Calculated properties

Substitutional gallium on the aluminum site next to copper in an interstitial position in alpha-aluminum(III) oxide (space group R-3c, No. 167) (charge +3, spin 1, about C1 symmetry, nucleus: Cu with 6 O at 1.90 to 1.92 Å and 1 Al at 2.28 Å, part of the defect and with the most spin) was studied in r2SCAN on HSE06 geometries (remark: transition-metal guests' couplings missed their lab check; the orbital term is left out, and may be large), where its anisotropic part (A∥ − A_iso)/2 of the ⁶³Cu hyperfine interaction equals -8.01 MHz.